| formula | symmetry | case | functional | frequency below which heat is carried (50%) [cm-1] | frequency below which heat is carried (90%) [cm-1] |
|---|---|---|---|---|---|
| SnIrMnTi | F4̄3m, #216 | temperature: 600 K | r²SCAN | 40 | 127 |
| molybdenum sulfide selenide (MoSeS) | P3̄m1, #164 | temperature: 300 K | r²SCAN+rVV10 | 85 | 143 |
| MgBaS₂ | Pmmn, #59 | temperature: 300 K | r²SCAN+rVV10 | 46 | 235 |
| RuLi₃O₄ | P2/c, #13 | temperature: 300 K | r²SCAN | 74 | 329 |
| BeO | F-43m | at 600 K | r²SCAN | 408 | 584 |
| Ba₂GeSb₄S₁₀ | P4₂/mbc, #135 | temperature: 300 K | r²SCAN+rVV10 | 23 | 77 |
| W₂Sr₃O₉ | C2/c, #15 | temperature: 300 K | r²SCAN | 77 | 373 |
| Ga₃CuAs₂Se₂ | P4̄m2, #115 | temperature: 300 K | r²SCAN | 38 | 96 |
| CrIn₂F₆ | P1̄, #2 | temperature: 300 K | r²SCAN+U | 48 | 262 |
| Al5C3N | P63/mmc | at 600 K | r²SCAN | 183 | 440 |
| DySCl | P2₁/c, #14 | temperature: 600 K | r²SCAN | 48 | 221 |
| Ti₂La₂O₅Se₂ | C2/m, #12 | temperature: 300 K | r²SCAN | 59 | 196 |
| MgCu₂GeSe₄ | I4̄2m, #121 | temperature: 300 K | r²SCAN | 29 | 76 |
| Ga₂Cs₂As₂O | C2/m, #12 | temperature: 300 K | r²SCAN+rVV10 | 37 | 123 |
| CaPtB₂O₆ | R3̄, #148 | temperature: 600 K | r²SCAN | 85 | 182 |
| RhMgCuO₄ | Imma, #74 | temperature: 300 K | r²SCAN | 65 | 173 |